First-principles data

We ran transition-state theory on r²SCAN+rVV10 (no better than guessing on published processes) on the initial uptake of bis(acetylacetonato)dicarbonylruthenium after the inhibitor (dimethylamino)trimethylsilane (100 Pa; a layer with a one-molecule gap in each cell wherever it stays, which leaves SiOCH with none) on bare Ru(0001) versus methylated amorphous SiO2 (a model of SiOCH), with 2.8 Si-CH3 and 1.4 OH per nm² (partial pressure of the precursor: 10 Pa) (remark: this method missed its lab check on sticking probabilities; first steps on ideal surfaces, not a film's selectivity; one patch of a glass that a learned potential made; the slab may have a lower form; this approach missed its lab check on selectivity; uptake on Ru(0001) may be too high) and found that its log10[uptake rate on Ru(0001) / uptake rate on SiOCH] at 250 °C is 10.6 and its log10[uptake rate on Ru(0001) / uptake rate on SiOCH] at 350 °C is 10.0.